Formula & Space group & Functional & Length of lattice vector a [Å] & Length of lattice vector b [Å] & Unit cell dimension c [Å] & Density [g/cm3] & Average distance from each atom to its closest neighbor [Å] & min. Pt–1NN distance [Å] \\
\hline
ReMn5Pt2 & Amm2 & DFT (PBEsol) & 4.074 & 5.272 & 8.998 & 14.63 & 2.429 & 2.531 \\